First-principles data

Q: What does a learned potential (on structures that it relaxed and DFT didn't) give for CaAl2O4 in P21/c (ion: He, by: interstitial, directions: 1)?
A: The MLFF-predicted migration energy E_m of He_i along the easiest route is 0.65 eV.